the reaction (CH3)3CNH2* → CH3C(CH2)(CH3)NH2* + H* on Ir(111) precovered with 2.5 Me-amd per nm² (1.61 nm² cell, Me-amd: N,N'-dimethylacetamidinate) was studied in r2SCAN+rVV10//rev-vdW-DF2 (remark: the same calculation in rev-vdW-DF2 missed its lab check on clean surfaces' barriers; any barrier to entering the layer is left out), where its E_TS − E(gas-phase reactant) equals -0.53 eV.
the reaction Ru(EtCp)(dmpd)* → Ru(EtCp)* + dmpd* on Ru(10-15) precovered with 5.9 O per nm² (1.69 nm² cell, dmpd: 2,4-dimethylpentadienyl) was studied in rev-vdW-DF2 (remark: this method missed its lab check on clean surfaces' barriers; the barrier may be far too high, as the path may not begin at the reactant's lowest pose; the layer rearranges into a higher form than its reference, and a lower one may exist; the search may have missed a lower arrangement of the layer), where its E_TS − E(gas-phase reactant) equals -2.31 eV.
Within rev-vdW-DF2, the reaction CH3OH* → CH3O* + H* on Mo(110) precovered with 1.1 PhMe per nm² (1.75 nm² cell) (remark: this method missed its lab check on clean surfaces' barriers; any barrier to entering the layer is left out) is found to have an E_TS − E(gas-phase reactant) of -0.51 eV.
Within RPBE//rev-vdW-DF2, the reaction Co(iPr-amd)2* → Co(CH3CH(CH2)NC(CH3)NCH(CH3)CH3)(iPr-amd)* + H* on Co/Si-terminated CoSi(100) precovered with 5.1 Cl per nm² (1.56 nm² cell, iPr-amd: N,N'-diisopropylacetamidinate) (remark: the surface itself rearranges; the layer rearranges into a higher form than its reference, and a lower one may exist; may be bound too weakly, as this method favours another spin) is found to have an E_TS − E(gas-phase reactant) of 5.63 eV.
Within RPBE//rev-vdW-DF2, the MoCl5* → MoCl4* + Cl* step on Si-terminated t-MoSi2(112) at a N(CH3)2 precoverage of 3.2 nm⁻² (lateral cell area: 1.24 nm²) is found to have an E_TS − E(gas-phase reactant) of 0.58 eV and a transition-state energy relative to that on the clean surface, both referenced to the gas phase of 2.63 eV.
the SiH4* → SiH3* + H* step on rhodium(111) carrying 2.5 preadsorbed N,N'-dimethylacetamidinate (Me-amd) ligands per nm² (1.57 nm² cell, Me-amd: N,N'-dimethylacetamidinate) was studied in r2SCAN+rVV10//rev-vdW-DF2 (remark: the same calculation in rev-vdW-DF2 missed its lab check on clean surfaces' barriers; the path may rise further; only an estimate, as no saddle converged; the slab's lower magnetic state isn't used), where its E_TS − E(gas-phase reactant) equals -0.11 eV.
Within RPBE//rev-vdW-DF2, the elementary step SiHCl3* → SiHCl2* + Cl* on the F-precovered (5.1 per nm²) Si-terminated PtSi(011) surface, axes b < a < c (lateral cell area: 1.58 nm²) is found to have an E_TS − E(gas-phase reactant) of 2.85 eV.
H2* → 2 H* on Si-terminated tetragonal WSi2(112) with 9.6 Cl atoms per nm² preadsorbed (lateral cell area: 1.24 nm²) was studied in optB88-vdW//rev-vdW-DF2 (remark: the same calculation in rev-vdW-DF2 missed its lab check on clean surfaces' barriers; the barrier may be far too high, as the path may not begin at the reactant's lowest pose; the saddle has no imaginary mode on a rigid slab; the surface itself rearranges; counts from the reactant's rearranged layer; the search may have missed a lower arrangement of the layer; may include a further rebuilding of the surface; DFT didn't follow the whole path), where its E_TS − E(gas-phase reactant) equals 0.64 eV.
the reaction Cu(hfac)(cod)* → Cu(cod)* + hfac* on Al-terminated θ-CuAl2(001) precovered with 3.8 C2H5 per nm² (1.83 nm² cell, cod: 1,5-cyclooctadiene, hfac: hexafluoroacetylacetonate) was studied in r2SCAN+rVV10//rev-vdW-DF2 (remark: the same calculation in rev-vdW-DF2 missed its lab check on clean surfaces' barriers; the layer rearranges into a higher form than its reference, and a lower one may exist), where its E_TS − E(gas-phase reactant) equals -2.73 eV.
Within RPBE//rev-vdW-DF2, Co(CO)3(NO)(ads) → Co(CO)3(ads) + NO(ads) on the Si-terminated (111) surface of CoSi2 at a N(CH3)2 precoverage of 2.7 nm⁻² (lateral cell area: 1.12 nm²) (remark: any barrier to entering the layer is left out; DFT didn't follow the whole path) is found to have an E_TS − E(gas-phase reactant) of 1.44 eV.
Within RPBE//rev-vdW-DF2, the reaction Si2H6* → 2 SiH3* on Ni-terminated δ-Ni2Si(100) (axes b < a < c) precovered with 2.9 PF3 per nm² (lateral cell area: 1.05 nm²) (remark: the barrier may be too high, as the path starts above the reactants' lowest state; the saddle has no imaginary mode on a rigid slab; the layer rearranges into a higher form than its reference, and a lower one may exist; the barrier may be too low, as DFT didn't follow the whole path; an earlier saddle may be higher) is found to have an E_TS − E(gas-phase reactant) of -0.47 eV.
the dissociation of adsorbed SiCl3F into adsorbed SiCl2F and Cl on Si/Ti-terminated C54 TiSi2(131) (a < b < c setting) was studied in RPBE//rev-vdW-DF2, where its E_TS − E(gas-phase reactant) equals 0.49 eV.
the reaction Ru(Me-amd)2(CO)2* → Ru(Me-amd)2(CO)* + CO* on Al-terminated RuAl(100) precovered with 2.5 CH3 per nm² (1.61 nm² cell, Me-amd: N,N'-dimethylacetamidinate) was studied in optB88-vdW//rev-vdW-DF2 (remark: the same calculation in rev-vdW-DF2 missed its lab check on clean surfaces' barriers; the barrier may be far too high, as the path may not begin at the reactant's lowest pose; the saddle has no imaginary mode on a rigid slab; any barrier to entering the layer is left out; DFT didn't follow the whole path), where its E_TS − E(gas-phase reactant) equals -1.84 eV.